crystal, symmetry, functional, result
AgRu(SO4)2, C2/m, r²SCAN, DOS effective mass md* of the conduction band 22 m_0; effective density of states in the conduction band at 300 K 2.6e+21 per cm³; separation between the lowest conduction band and the next one of the same spin 1.21 eV; hole effective mass 9.1 m_0; hole DOS mass mdh 6.6 m_0; effective density of states in the valence band at 300 K 4.3e+20 per cm³
LaTa2O5N, Pc, r²SCAN, DOS effective mass md* of the conduction band 1.7 m_0; effective density of states in the conduction band at 300 K 5.6e+19 per cm³; CB1–CB2 separation 0.15 eV; hole effective mass 2.9 m_0; hole DOS mass mdh 3.1 m_0; effective density of states in the valence band at 300 K 1.4e+20 per cm³
Hg3GeO2F6, P-3m1, r2SCAN+rVV10, DOS effective mass md* of the conduction band 0.63 m_0; effective density of states in the conduction band at 300 K 1.3e+19 per cm³; CB1–CB2 separation 3.92 eV; hole effective mass 4.2 m_0; hole DOS mass mdh 4.9 m_0; effective density of states in the valence band at 300 K 2.7e+20 per cm³
Tl2GeTeO6, R3, r2SCAN+rVV10, DOS effective mass md* of the conduction band 3.3 m_0; effective density of states in the conduction band at 300 K 1.5e+20 per cm³; CB1–CB2 separation 0.78 eV; hole effective mass 0.62 m_0; hole DOS mass mdh 0.64 m_0; effective density of states in the valence band at 300 K 1.3e+19 per cm³